Simulation summary

With r2SCAN, we obtain for Co2NiPt3 (space group C2/m) an E_f of -0.10 eV per atom. With r2SCAN, we obtain for TiMoGa2Ge2 (space group P1) an E_f of -0.28 eV per atom. Calculations on LiPdCuSn (space group F-43m) with r2SCAN+rVV10 yield an E_f of -0.39 eV per atom. Calculations on ScTiP2 (space group R-3m) with r2SCAN+rVV10 yield an E_f of -1.47 eV per atom. With PBEsol, we obtain for Li2Ti9N12 (space group C2/m) an E_f of -1.55 eV per atom. With r2SCAN, we obtain for YScMg14 (space group Cm) an E_f of -0.01 eV per atom. With r2SCAN, we obtain for KSr2Ti3ON5 (space group P4/nmm) an E_f of -1.78 eV per atom. Calculations on HfTa3Si2 (space group Cmmm) with r2SCAN yield an E_f of -0.65 eV per atom. Calculations on Ta7Nb2InS2 (space group P4/mmm) with r2SCAN yield an E_f of -0.36 eV per atom. Calculations on Ag9Te4 (space group I4_122) with r2SCAN+rVV10 yield an E_f of 0.01 eV per atom. Calculations on CuGaAl (space group F-43m) with r2SCAN yield an E_f of -0.17 eV per atom. Calculations on Al2SiSe (space group Pna2_1) with HSE06 yield an E_f of -0.37 eV per atom.